Calculated properties

- Si dangling bond backed by two O and one Si near the SiO₂/Si(110) interface, 1.4 Å into the amorphous SiO2 from interface 1, total charge 0, reaction: among the atoms of Si• + H2S, a step that breaks S-H and forms Si-H: HISS (remark: one path at one site in one model; the reactants have a lower arrangement; the products have a lower arrangement; not checked against measurements) reaction energy -0.23 eV
- shorted parallel-plate capacitor made of (0001)-oriented WZ Al₀.₆₇Sc₀.₃₃N and (111)-oriented, titanium-terminated TiN electrodes, 8 cation planes thick, ordered alloy with zigzag chains of the rarer cation, rock-salt TiN strained to fit the film, single domain, with Mg in place of all the outermost cations at its top interface, polarized toward the top interface, planes counted from the interface that the polarization points away from: r²SCAN+rVV10 (remark: not checked against measurements; the electrode is strained by up to 5.6%; an interface reacted) cation–anion polar displacement along the film normal in cation plane 7 0.57 Å, cation–anion polar displacement along the film normal in cation plane 8 -1.37 Å
- In-Ga-O in the amorphous phase (In:Ga at. ratio 1:5), Ga atom (bonded to 4 O; 2.62 Å from the defect) at interstitial H (charge +1; as a hydroxyl; nearest metals Ga at 2.5 Å, Ga at 2.6 Å, In at 2.7 Å, Ga at 3.2 Å and Ga at 3.4 Å): LAK on r²SCAN geometries (remark: such values missed their lab check; a learned potential made the glass; includes a lasting rearrangement of the glass) gallium-71 quadrupolar coupling C_Q 17.3 MHz
- Ru₂Al₃ [I4/mmm, #139], vacancy-assisted Pd migration, starting from Pd_Al + V_Al, lowest-energy pair with Pd moved to the Ru site: optB86b-vdW on r²SCAN geometries (remark: the same calculation in r2SCAN missed its lab check; an upper bound) E_a for diffusion at constant c_v 0.76 eV
- cubic boron nitride, Mg–H defect pair (Mg_B–Hᵢ), most favourable atomic arrangement for each defect charge: DD-r²SCAN (remark: not checked against measurements) lowest of the three principal elastic dipole components, charge -2, Fermi level pinned to the VBM (positive = lattice dilation) 35.8 eV, median eigenvalue of P_ij for q = -2 and E_F = E_v (positive = lattice expansion) 36.8 eV, maximum principal elastic dipole, charge -2, E_F − E_VBM = 0 (positive for expansion) 41.7 eV
- interfacial Zr in the Rh(111)/Al₂O₃(0001) coincidence interface (alpha polymorph of Al₂O₃, Al-terminated), one impurity atom per 0.75 nm², near-coincidence match of 3:1 surface cells, in-plane rotation 30°, misfit accommodated by straining Al₂O₃ -2.2% and -2.2%: RPBE (remark: the same calculation in r2SCAN missed its lab check; an idealized interface, with no sites tried inside the Al2O3; the cell's two interfaces act on each other across the thin layer; a lower structure may exist; a lower, rearranged form isn't counted) change in Griffith work of interfacial separation per solute atom (Rice-Wang, negative if embrittling), solute on the rhodium fracture surface -0.02 eV
- amorphous HfO2 on amorphous InGa3Zn2O8, O atom (bonded to 2 Ga at 1.87 to 1.89 Å and 1 Ti at 2.12 Å; bonded to the added Ti; 4.1 Å into the amorphous InGa3Zn2O8 from the interface) at Ti on Ga's site with added H (charge +2; 2.7 Å into the amorphous InGa3Zn2O8 from the interface) in a stack: r²SCAN ΔSCF on HSE06 geometries (remark: atoms' shifts narrowly missed their lab check; one small model of the interface; includes a wider rearrangement of the stack) core-level shift (CLS) of O 1s from its mean binding energy inside the pristine (defect-free) amorphous InGa₃Zn₂O₈ -0.19 eV
- cubic Y2O3 [Ia-3], N on O's site next to N on O's site, charge +2, spin 1, about C2 symmetry: HSE06 net unpaired spin on all nitrogen atoms combined 1.72 electrons, net unpaired spin on all oxygen atoms combined 0.10 electrons, net unpaired spin on all yttrium atoms combined 0.19 electrons